Simulation summary

Compound, Symmetry, System, Method, DOS within ~0.2 eV of E_F [states/eV per atom]
Ca2LaRh, Cmcm, "(110) surface, 11.2 Å film", PBEsol, 0.852